When vanadium at a substitutional site in cubic diamond (C) (charge 0, spin 1/2, about D2d symmetry, nucleus: C with 4 C at 1.54 to 1.56 Å, 2.97 Å from the atom with the most spin, mean of 4 alike) is calculated with hybrid DFT (HSE06), the principal ¹³C hyperfine value (smallest in size) is 0.19 MHz, the principal ¹³C hyperfine value (middle in size) is -1.86 MHz, the principal ¹³C hyperfine value (largest in size) is -2.01 MHz and the core-polarization part of the isotropic ¹³C hyperfine coupling is 0.18 MHz.
When initially bare tetragonal SrTiO3(001), SrO-ended, after adsorbing 0.8 HF per nm² (1.21 nm² cell) is calculated with r2SCAN+rVV10, the number of broken back bonds in the cell is 0.
We ran DFT (r2SCAN) on Ba at the Ge position (Ba_Ge) in α-quartz GeO₂ (remark: this charge state isn't settled) and found that its distance from the Ba atom to its nearest neighbour, O (charge +4) is 2.54 Å, its displacement of the Ba atom from the lattice site (charge +4) is 1.53 Å, its distance from the Ba atom to its nearest neighbour, O (charge +2) is 2.52 Å, its displacement of the Ba atom from the lattice site (charge +2) is 1.73 Å, its distance from the Ba atom to its nearest neighbour, O (charge 0) is 2.56 Å and its displacement of the Ba atom from the lattice site (charge 0) is 1.33 Å.
When a vacancy of Cd next to interstitial H in zinc-blende CdTe in F-43m (charge +1, Cs symmetry, local vibrational mode: the 2nd highest of 3 found about its light atoms, a bend or wag of H across its bond to Te) is calculated with DFT (r2SCAN), the harmonic wavenumber is 381 cm-1, the harmonic wavenumber (64-site cell, one k-point) is 390 cm-1 and the harmonic wavenumber (D in place of the defect's H) is 272 cm-1.
When I transfer to the surface (SiH₂I₂* → SiH₂I* + I*) on the Si-terminated (112) slab of tetragonal WSi₂ with a preadsorbed O layer of 12.9 atoms nm⁻² (1.24 nm² surface supercell) is calculated with harmonic transition-state theory on r2SCAN+rVV10//rev-vdW-DF2 (remark: the same calculation in rev-vdW-DF2 missed its lab check on clean surfaces' barriers; the surface itself rearranges; it may split as it lands; may include a further rebuilding of the surface; only an estimate, as no saddle converged), the log10 of the forward rate constant in s⁻¹ (200 °C) is -4.7, the log10 of the forward rate constant in s⁻¹ (300 °C) is -1.5 and the log10 of the forward rate constant in s⁻¹ (400 °C) is 0.7.
We ran PBEsol ΔSCF on r2SCAN+rVV10 geometries on a W atom (bonded to 6 C) of intact adsorbed W(CO)6 on bare anatase TiO2(101) (coverage 0.86 per nm²) (remark: its lab check passed, but had no case like this; its calibration, in a metal, may not carry over; less sure for a transition metal in a compound) and found that its core-level W 4f7/2 binding energy (from the vacuum level of the adsorbate-free surface, calibrated to one measured line) is 37.73 eV.
We ran r2SCAN with a full core hole on an O atom (neighbours Ga at 1.88 Å (which has 5 O), In at 2.08 Å (6 O), In at 2.22 Å (6 O)) in amorphous In-Ga-Zn oxide (In:Ga:Zn = 4:2:3) (defect-free, quenched sample 5, 1 eV broadening, energy scale calibrated to ZnO's measured peak) (remark: such values missed their lab check; a learned potential made the glass) and found that its onset of the O K-edge absorption (where the cross-section reaches 0.25 Mb) is 531.55 eV, its centroid of the O K-edge absorption (over 528 to 548 eV) is 538.34 eV, its peak energy of the O K-edge absorption (1st of 3 peaks) is 533.5 eV, its peak energy of the O K-edge absorption (2nd of 3 peaks) is 538.7 eV and its peak energy of the O K-edge absorption (3rd of 3 peaks) is 542.8 eV.
We ran DFT (r2SCAN) on an O atom (neighbours In at 2.04 Å (which has 6 O), In at 2.07 Å (5 O), In at 2.18 Å (6 O)) in non-crystalline In–Ga–Zn oxide with [In]:[Ga]:[Zn] = 4:1:1 (non-defective cell, melt-quench realization 6) (remark: not checked against measurements; a learned potential made the glass) and found that its initial-state O 1s binding-energy shift (relative to its element's mean in the defect-free film) is -0.25 eV.
We ran HSE06-D3(BJ)//r2SCAN+rVV10 on the reaction N2H4 → NHNH2* + H* (dissociative adsorption) on pristine amorphous InGaZnO₄ (1.16 nm² surface cell) (remark: r2SCAN+rVV10 missed its lab check on barriers; a lower path may exist; one patch of a glass that a learned potential made) and found that its activation barrier (from the adsorbed state) is 1.14 eV, its transition-state energy (relative to the separated reactants) is -0.93 eV and its reverse barrier is 0.29 eV.
When Hg at the Al position (Hg_Al) in alpha-Al₂O₃ (charge 0, spin 1/2, about C1 symmetry, nucleus: O with 4 Al at 1.84 to 2.00 Å, 6.01 Å from the atom with the most spin) is calculated with PBEsol on HSE06 geometries, the isotropic ¹⁷O hyperfine coupling a is -6.19 MHz, the axial ¹⁷O hyperfine coupling b (A∥ = a + 2b) is -4.41 MHz, the quadrupole coupling eQVzz/h of ¹⁷O is 2.02 MHz and the net spin on the atom (in its Voronoi cell) is 0.026 electrons.
We ran DFT (PBEsol) on rock salt ZnO with Ca on 41.7% of the cation sites (stress-free, one quasi-random Zn28Ca20O48 cell) (remark: the same calculation in r2SCAN+rVV10 missed its lab check) and found that its energy relative to the wurtzite phase is 13.2 meV per formula unit.
When an isolated Mn adatom at the B-type step (triangular microfacet) on Au(111) is calculated with DFT (PBEsol) (remark: the same calculation in r2SCAN+rVV10 missed its lab check on barriers; the adatom is metastable, as it's lower once it enters or rearranges the surface), the hopping barrier on the upper terrace is 0.082 eV, the hopping barrier along the step's foot is 0.288 eV, the barrier for descending the step by a hop, from its upper edge is 0.404 eV, the Ehrlich-Schwoebel barrier by a hop (descent saddle less terrace saddle) is 0.304 eV, the barrier for descending the step by exchange, from its upper edge is 0.055 eV and the Ehrlich-Schwoebel barrier by exchange (descent saddle less terrace saddle) is -0.045 eV.
When a regular Si-Si bond with added 2 F near the interface of SiO2 on relaxed Si0.5Ge0.5(001) (0.7 Å into the Si0.5Ge0.5 from interface 2) is calculated with HISS (remark: one site in one model; shallow levels aren't counted), the stable charge across the gap of Si0.5Ge0.5 is 0.00 e.
When La on Zr's site next to N on O's site in monoclinic ZrO2 in P21/c (charge -1, spin 1/2, on the O site with 4 Zr at a mean 2.21 Å, about C1 symmetry, nucleus: La with 6 O at 2.24 to 2.46 Å and 1 N at 2.44 Å, part of the defect, 2.44 Å from the atom with the most spin) is calculated with hybrid DFT (HSE06) (remark: this charge is never the stable one), the net spin on the atom (in its Voronoi cell) is 0.051 electrons, the net s spin on the atom (in its PAW sphere) is 0.005 electrons, the net p spin on the atom (in its PAW sphere) is 0.027 electrons, the net d spin on the atom (in its PAW sphere) is 0.013 electrons and the net f spin on the atom (in its PAW sphere) is 0.007 electrons.
When Ti₂AlC in P6₃/mmc, No. 194 (MAX phase, tensile loading along [2-1-10] under uniaxial-stress conditions) is calculated with DFT (PBEsol) (remark: the same calculation in r2SCAN missed its lab check), the ideal tensile strength (first peak of the true stress) is 31.9 GPa.
When Cu substituting for Si at the coincidence interface of tetragonal WSi2(110) with Ti-terminated TiN(111) (one solute atom per 0.71 nm², matched at 4:9 surface cells, rotated by 0.2°, TiN strained by 1.2% and 0.4%) is calculated with DFT (r2SCAN) (remark: not checked against measurements; an idealized interface, with no sites tried inside the TiN), the segregation energy from a substitutional site in bulk WSi2 (negative if bound) (most stable site) is -0.04 eV.